Calculated properties

According to B2GP-PLYP-D3(BJ)//ωB97X-D3(BJ), electron-impact dissociative attachment of GeCl3(OCH2CF3) gas forming GeCl2(OCH2CF3) and Cl⁻ (remark: not checked against measurements) has a thermochemical threshold at 0 K of 0.28 eV.
According to DFT-r2SCAN, Ge (Fd-3m) with Ga on 0.463% of the Ge sites (2.0×10²⁰ cm⁻³) (periodic array of neutral dopants, at the undoped r2SCAN lattice, no spin-orbit coupling, conduction band edge taken at L) (remark: not checked against measurements) has an E_c(Γ) − E_CBM in the undoped host of -0.061 eV, a doping shift ΔE_Γ − ΔE_c of the CB valley at Γ relative to the band edge of 0.006 eV, a CBM-referenced energy of the pristine host's conduction valley at 0.81 of the Γ→X path of 0.346 eV and a change with doping in the height above the conduction band edge of the valley lying 0.81 of the way from Γ to X of -0.004 eV.
At the scalar-relativistic Hartree-Fock level, an isolated system of one neutral arsenic atom and one neutral antimony atom (lowest state found, classical two-body scattering using the repulsive portion of V(R), COM collision energy) (remark: not checked against measurements) shows a σ_m at 100 eV of 4.83 Å², a σ_m at 300 eV of 3.05 Å², a σ_m at 1000 eV of 1.71 Å² and a σ_m at 3000 eV of 0.887 Å².
According to r2SCAN with spin–orbit coupling, HgTaS2 (R-3m) (r2SCAN structure) (remark: without dispersion, so weakly bound layers or chains may lie too far apart; the lattice has imaginary phonons at 295 K in one or more functionals) has a ⟨v_F⟩ of 5.71 ×10⁵ m/s.
At the rev-vdW-DF2 level, CO adsorbed on the Rh(111) surface with 4.0 preadsorbed CO per nm² (cell cross-section 1.01 nm^2) shows a minimum bond length from adsorbed-species carbon to surface rhodium of 2.11 Å and an intra-adsorbate C–O bond length of 1.18 Å.
At the detailed balance with unit sticking on RPBE//rev-vdW-DF2 level, AlF3 adsorbed on Al/Co-terminated CoAl(110) (remark: the same calculation in rev-vdW-DF2 missed its lab check on binding energies) shows a log₁₀ of the desorption rate coefficient in s⁻¹ at 200 °C of 4.6, a log₁₀ of the desorption rate coefficient in s⁻¹ at 300 °C of 6.7 and a log₁₀ of the desorption rate coefficient in s⁻¹ at 400 °C of 8.1.
At the scalar-relativistic PBE0 level, an isolated system of one neutral potassium atom and one neutral lutetium atom (lowest electronic state found, head-on collision, vs. center-of-mass energy) (remark: not checked against measurements) shows a minimum internuclear distance at a collision energy of 1000 eV of 0.595 Å and a minimum internuclear distance at a collision energy of 3000 eV of 0.4246 Å.
According to unimolecular rate theory on CCSD(T)//PBE0-D3(BJ), gaseous CH3C(CH3)NC(CH3)O (10 Pa mixed with 100 Pa of N2) (remark: the same calculation in ωB97M-V missed its lab check on main-group rates; faster routes may be missing) has a log10 of the upper-bound overall first-order rate of one-step unimolecular decomposition in s⁻¹ at 100 °C of -24.5, a log10 of the upper-bound overall first-order rate of one-step unimolecular decomposition in s⁻¹ at 200 °C of -15.2, a log10 of the upper-bound overall first-order rate of one-step unimolecular decomposition in s⁻¹ at 300 °C of -9.1, a log10 of the upper-bound overall first-order rate of one-step unimolecular decomposition in s⁻¹ at 400 °C of -4.8 and a temperature giving an upper bound of 0.01 s⁻¹ on the total first-order rate constant for one-step unimolecular decomposition of 490 °C.
According to DFT-HSE06, oxygen interstitial (O_i) in amorphous In-Zn oxide with In:Zn = 2:1 (at a site where it rests at charge 0 as a peroxide ion, with O bonded to In at 2.21 Å, In at 2.27 Å, In at 2.27 Å, and O bonded to In at 2.09 Å, In at 2.36 Å, In at 2.64 Å, Fermi level at the conduction band minimum, against ½O2) (remark: a learned potential made the glass; not checked against measurements, and a related check on crystals missed; one site in one model) has a defect formation energy E^f[X^q] for q = 0 of 0.97 eV and a defect formation energy E^f[X^q] for q = -2 of -0.49 eV.
At the RPBE//rev-vdW-DF2 level, Mo(NH2)Br4* dissociation to Mo(NH)Br4* and H* on the Mo/N termination of β-Mo2N(001) shows an E_TS − E_IS, with the adsorbed reactant as initial state of 1.39 eV.
According to DFT-PBEsol, the band of the up-and-down vibration of H bonded to three Ru (one mode per cell) at the reacting site after the step H2O → OH* + H* (H2O dissociates at a bond to H) on bare Ru(0001) (1.0 nm² cell) (remark: not checked against measurements; the product may have lower forms) has an IR band intensity per simulation cell (electric field along the surface normal) of 0.2 km/mol.
At the HISS level, H_i near the a-Al2O3/a-SiO2 interface (depth of 2.5 Å in amorphous Al2O3 from interface 2, 1 O neighbor(s) in charge state +1, 2 Al neighbor(s) in charge state -1) (remark: one site in one model; its depth differs with its charge; the same calculation in HSE06 missed its lab check) shows an effective correlation energy U for defect charge q = 0 of -3.32 eV.
At the r2SCAN-D4/SMD//B3LYP-D4 level, the aqueous oxidation of the Si-H bond of SiH(SiH3)2-H (a cluster model of silicon) by H2O2 (3 further explicit waters, etchant at 1 mol/L, multistep oxidation) (remark: this method missed its lab check; the change with temperature is unreliable) shows a log₁₀(k_TST/s⁻¹) per bond (80 °C, [etchant] = 1 M) of -3.8.
According to DFT-HSE06, Cl interstitial in amorphous In-Ga-Zn-O (In:Ga:Zn = 3:1:1) (where at net charge -1 it sits as a chloride ion forming 2.67 Å, 2.85 Å and 2.90 Å Cl–In bonds, electron chemical potential at the CBM, referred to (1/2)Cl2) (remark: a learned potential made the glass; not checked against measurements; one site in one model) has a defect formation energy E^f[X^q] for q = -1 of -0.30 eV.
According to PBE0-D3(BJ)/SMD//B3LYP-D4 with no outer waters, the aqueous conversion of [MoOCl2(OH)(H2O)2] (distorted octahedral, doublet) to [MoOCl2(OH)(H2O)] (trigonal bipyramidal, doublet) (balancing H2O in the liquid state) (remark: not checked against measurements) has a standard free energy change ΔG° at 25 °C of -2.6 kJ/mol.
According to LAK ΔSCF on r2SCAN geometries, a Ga atom (neighbours O at 1.85, 1.85 and 1.91 Å; H at 1.55 Å; nearest metal Ga at 2.73 Å; 1.55 Å from the defect) at interstitial H (charge -1; as H on metal; nearest metals Ga at 1.5 Å, Ga at 2.0 Å, Ga at 3.2 Å, Zn at 3.3 Å and Ga at 3.6 Å) in amorphous gallium-zinc oxide (5:1 Ga:Zn) (remark: not checked against measurements; a learned potential made the glass; usually not the lowest form at this charge; includes a lasting rearrangement of the glass; without the cell's charged background, about 0.2 eV higher per unit of positive charge) has a core-electron binding energy shift ΔCEBE of Ga 2p from the Ga mean in the defect-free film of -0.04 eV.
At the rev-vdW-DF2 level, solid Fe(CO)5 (molecular crystal, space group C2/c, 2 formula units per primitive cell) (remark: this method missed its lab check on differences between like compounds) shows a Δ_subE_ZPE of -2.4 kJ/mol.
According to DFT-r2SCAN, TaN (P-6m2, #187) (WC-type structure, in hydrostatic tension) has a Ta-N bond length (most elongated bond) at an average linear strain of 10% of 2.445 Å.
According to PBE0-D3(BJ)//ωB97X-D3(BJ), the gas-phase electron-impact dissociative ionization TiH2F + e⁻ → TiH2⁺ (rearranged) + F + 2e⁻ (remark: not checked against measurements) has a thermochemical threshold at 0 K of 13.02 eV.
According to r2SCAN with HSE06 band edges, titanium at an interstitial site in ordered Hf0.5Zr0.5O2 (Cmmm, #65) (under the most favourable growth conditions for the dopant, Δμ_Ti = -0.28 eV relative to the elemental phase) (remark: a lower state may be missing; the host itself is unstable; the chemical potentials are unsure; not checked against measurements) has a formation energy E_f of the defect with charge +3 for a Fermi level at the top of the valence band of -9.95 eV, a formation energy E_f of the defect with charge +2 for a Fermi level at the top of the valence band of -6.38 eV, a formation energy E_f of the defect with charge +1 for a Fermi level at the top of the valence band of -2.17 eV, a formation energy E_f of the defect with charge 0 for a Fermi level at the top of the valence band of 2.53 eV, a formation energy E_f of the defect with charge -1 for a Fermi level at the top of the valence band of 7.24 eV and a formation energy E_f of the defect with charge -2 for a Fermi level at the top of the valence band of 12.18 eV.
According to RPA+rSE@PBEsol//r2SCAN+rVV10, HfCl4 adsorbed on fluorinated monoclinic HfO2(001), with 7.6 bridging F per nm² (coverage 0.95 per nm², intact) (remark: not checked against measurements; one of several forms of this termination; the surface is metastable, as it has a lower form) has an energy of adsorption, negative when adsorption is favorable of -2.61 eV.
At the rev-vdW-DF2 on r2SCAN+rVV10 geometries level, one NH3 molecule in sp²-bonded a-BN (remark: not checked against measurements; the glass is a bond-switching model; for the intact gas, which may also react with the glass; in some cells a lower path may be missing, or the barrier is only a lower bound for its path, or one of the path's saddles is unconfirmed, so the barrier may be too low, or counted from a lower form of the glass) shows a diffusion energy barrier ΔE_diff (top of the easiest pathway through the glass, with the lowest-energy site as zero), median value for 5 cells of 4.26 eV.
At the optB88-vdW//rev-vdW-DF2 level, AlBrI2* ⟶ AlI2* + Br* at the Al-terminated (110) facet of γ-phase TiAl (remark: the same calculation in rev-vdW-DF2 missed its lab check) shows an E_TS − E_IS, with the adsorbed reactant as initial state of 0.07 eV and a transition-state energy referenced to the vapour-phase reactant of -2.16 eV.
According to DFT-HSE06, Sb on Sn's site in free-standing monolayer SnSe (puckered) (remark: such sites, shapes and spins missed their lab check) has a total spin moment, charge state -1 of 0.0 Bohr magnetons, a nearest-neighbour Sb–Se distance in charge state -1 of 2.60 Å, a q_Bader(Sb), charge state -1 of 0.49 e, a total spin moment, charge state -2 of 1 Bohr magnetons, a nearest-neighbour Sb–Se distance in charge state -2 of 2.59 Å and a Δz of Sb above the outermost atomic plane (q = -2) of 0.81 Å.